First-principles data

Crystal, Space group, experiment, Theory, Result
C34H32N2S2, P-1, -, r²SCAN+rVV10 shifted to the HSE06 gap, refractive index at 589 nm (at 36° from a) 1.60; refractive index at 589 nm (at 36° from b) 1.98; refractive index at 589 nm (at 45° from c) 3.52
ThTlTe₂Br, No. 11, -, r²SCAN+rVV10 shifted to the HSE06 gap, refractive index at 589 nm (perpendicular to the ab plane) 2.77; refractive index at 589 nm (along a) 3.16; refractive index at 589 nm (along b) 3.31
NbFeO₄, No. 12, -, r²SCAN+U shifted to the HSE06 gap, refractive index at 589 nm (at 17° from a) 2.18; refractive index at 589 nm (at 5° from b) 2.25; refractive index at 589 nm (at 35° from c) 2.26
V₂Cu₂O₇, No. 15, "refractive index 2.055 (β, at 589 nm)", r²SCAN shifted to the HSE06 gap, refractive index at 589 nm (nearly perpendicular to the bc plane) 2.14; refractive index at 589 nm (along b) 2.63; refractive index at 589 nm (at 3° from c) 2.69
CdMgS₂, No. 156, -, r²SCAN shifted to the HSE06 gap, refractive index at 589 nm (across c) 2.20; refractive index at 589 nm (along c) 2.22
AuCsSe₂, No. 127, -, r²SCAN+rVV10 shifted to the HSE06 gap, refractive index at 589 nm (across c) 2.67; refractive index at 589 nm (along c) 4.09
TlRbTeSe₄, No. 8, -, r²SCAN+rVV10 shifted to the HSE06 gap, refractive index at 589 nm (perpendicular to the bc plane) 3.05; refractive index at 589 nm (along b) 3.74; refractive index at 589 nm (along c) 4.35
Ti₅Cr₂O₁₃, No. 2, -, r²SCAN+U shifted to the HSE06 gap, refractive index at 589 nm (at 20° from b) 2.40; refractive index at 589 nm (at 42° from c) 2.48; refractive index at 589 nm (at 48° from c) 2.56
CaLiI₃, No. 11, -, r²SCAN+rVV10 shifted to the HSE06 gap, refractive index at 589 nm (along a) 1.92; refractive index at 589 nm (perpendicular to the ab plane) 1.93; refractive index at 589 nm (along b) 1.94
Mg(N₃)₂·6H₂O, No. 69, -, r²SCAN+rVV10 shifted to the HSE06 gap, refractive index at 589 nm (along a) 1.42; refractive index at 589 nm (along b) 1.66; refractive index at 589 nm (along c) 1.83
FeCuKCl₅, No. 15, -, r²SCAN+U+rVV10 shifted to the HSE06 gap, refractive index at 589 nm (along b) 1.39; refractive index at 589 nm (at 19° from c) 1.68; refractive index at 589 nm (at 37° from a) 1.82
Cd₂NaF₅, No. 63, -, r²SCAN shifted to the HSE06 gap, refractive index at 589 nm (along a) 1.44; refractive index at 589 nm (along b) 1.45; refractive index at 589 nm (along c) 1.44